Simulation summary

compound, space group, case, method, remark, result
monoclinic ZrO2, P21/c, "Al on Zr's site next to interstitial H, charge +1, spin 1/2, about C1 symmetry, nucleus: O with 1 Al at 1.98 Å and 3 Zr at 2.22 to 2.70 Å, 2.47 Å from the atom with the most spin", r2SCAN on HSE06 geometries, "a lower, rearranged state exists", net unpaired spin inside the atomic Voronoi polyhedron 0.142 electrons
orthorhombic Sb2S3, -, "B at the Sb position, 4c Wyckoff site, 6 S neighbors, mean distance 2.84 Å", DD-RSH-CAM, a further charge may be stable, maximum stable charge state 0.00 e